* Si(100)-2×1 saturated with one OH and one H per dimer (OH groups aligned on one side of the row), band of the bend of SiH bonded to three Si (2 modes per cell) at the reacting site after the step O-H* + HfCl4 → O-HfCl3* + HCl, A$_{cell}$ = 1.2 nm²: rev-vdW-DF2 (remark: not checked against measurements; the product may have lower forms) absolute IR intensity A per cell (E-field perpendicular to the surface) 0.5 km/mol
* α-cristobalite SiO$_2$(101) slab bearing 4.9 single silanols (≡Si-OH) per square nanometer of surface, band of the bend of OH bonded to Mo and Si (one mode per cell) at the reacting site after the step Mo(CO)6 → Mo(CO)5* + CO, A$_{cell}$ = 1.6 nm²: rev-vdW-DF2 (remark: not checked against measurements; the product may have lower forms) absolute IR intensity A per cell (E-field perpendicular to the surface) 42 km/mol